Calculated properties

We ran r²SCAN+rVV10 on Ca2EuSbBr3 (P4/mmm) and found that its hole mass (in the ab plane) is 11 m_e and its hole mass (along c) is 13 m_e.

We ran r²SCAN on VAgSe2 (Pbcm) and found that its hole mass (along b) is 2.0 m_e, its hole mass (along a) is 3.6 m_e and its hole mass (along c) is 14 m_e.

When Hg3ZnCl8 (R-3m) is calculated with r²SCAN+rVV10, the hole mass (in the ab plane) is 2.3 m_e and the hole mass (along c) is 2.4 m_e.

We ran r²SCAN+rVV10 on RbLiPuCl5 (C2/c) and found that its hole mass (along c) is 37 m_e.

We ran r²SCAN on Sr2LuSbO6 (R-3) and found that its hole mass (in the ab plane) is 2.0 m_e and its hole mass (along c) is 1.4 m_e.

When phenanthrene (C14H10) is calculated with r²SCAN+rVV10, the hole mass (along b) is 2.0 m_e, the hole mass (at 2° from a) is 2.1 m_e and the hole mass (at 2° from the normal to the ab plane) is 5.7 m_e.

We ran r²SCAN on RhF3 (Pnma) and found that its hole mass (along b) is 2.7 m_e, its hole mass (along a) is 3.5 m_e and its hole mass (along c) is 4.1 m_e.

We ran r²SCAN on ZnCN2 (R-3m) and found that its hole mass (in the ab plane) is 1.1 m_e and its hole mass (along c) is 0.61 m_e.

When RbHoSe2O8 (P-3) is calculated with r²SCAN, the hole mass (in the ab plane) is 9.2 m_e and the hole mass (along c) is 13 m_e.

We ran r²SCAN+rVV10 on NaFrBr2 (P4/nmm) and found that its hole mass (in the ab plane) is 1.2 m_e and its hole mass (along c) is 21 m_e.

When ReRb2F6 (P-3m1) is calculated with r²SCAN, the hole mass (in the ab plane) is 21 m_e.

We ran r²SCAN+rVV10 on Al2BaTe4 (I422) and found that its hole mass (in the ab plane) is 1.0 m_e and its hole mass (along c) is 0.43 m_e.